DFT results

crystal, space group, theory, remark, result
SrScZrAs3, "P21/m, No. 11", r²SCAN, -, mass density 5.28 g/cc; E_coh per atom 4.78 eV/atom; total density of states (TDOS) at E_F 0.138 per eV per atom
YMnInO5, "Pnma, No. 62", r²SCAN+U, -, mass density 5.92 g/cc; energy above the lowest-energy combination of other phases 75 meV per atom
Zr2Mn3Si, "P63/mmc, No. 194", GGA-PBEsol, the magnetic order is undecided, magnetic moment 0.00 μB per atom
Ba2Sc2Te5, "Immm, No. 71", "PET-MAD, harmonic, on a structure that the potential relaxed and DFT didn't", -, "lowest zone-center optical phonon frequency (MLIP, imaginary shown as negative) 45 cm^-1; highest Γ-point phonon frequency without LO-TO splitting (machine-learning potential) 243 cm^-1; MLIP-predicted frequency of the softest cell-doubling mode (negative for an unstable mode) 26 cm^-1; imaginary soft-mode frequency from an ML potential (most negative value, 0 if none) 0 cm^-1; highest phonon wavenumber calculated with a machine-learning force field 243 cm^-1; average vibrational frequency calculated with a machine-learned force field 106 cm^-1"
NbV2O6, "P21/c, No. 14", r²SCAN+U, -, mass density 5.01 g/cc; energy above the lowest-energy combination of other phases -2 meV per atom
YMo2N5, Cmcm, r²SCAN, -, mass density 4.66 g/cc; energy above the lowest-energy combination of other phases 162 meV per atom; E_coh per atom 5.62 eV/atom; total density of states (TDOS) at E_F 0.01 per eV per atom
ZrTiVMn3, P63mc, r²SCAN, -, computed band gap E_g 0.00 eV
Ca2Cu5Co4AuGe4O24, P222, HSE06, -, computed E_g (direct) 1.80 eV; mass density 6.75 g/cc